{"compound": "CsKZn₂P₂", "space_group": "P3̄m1", "method": "PET-OMat-S (machine-learned potential)", "volume [Å³ per atom]": 27.1}
{"compound": "In₂CF₂", "space_group": "P3̄m1", "method": "r2SCAN+SOC", "volume [Å³ per atom]": 13.1}
{"compound": "TaCoGe", "space_group": "P4/nmm", "system": "under uniaxial strain of +1.5% in the [001] direction", "method": "r2SCAN+SOC", "volume [Å³ per atom]": 14.0}
{"compound": "K3ScNb2O8", "space_group": "P-3m1", "method": "SCAN+rVV10", "volume [Å³ per atom]": 16.0}
{"compound": "Mg₂Sc₆C", "space_group": "Fm3̄m", "method": "r2SCAN", "volume [Å³ per atom]": 21.9}
{"compound": "SrAgPt₂Sn", "space_group": "I4̄m2", "method": "r2SCAN", "volume [Å³ per atom]": 22.2}
{"compound": "KBa₂InBr₆", "space_group": "R3", "method": "MACE-MPA-0 (machine-learned potential)", "volume [Å³ per atom]": 44.6}
{"compound": "Lu₃Ru₂In", "space_group": "P4/mmm", "method": "HISS", "volume [Å³ per atom]": 20.5}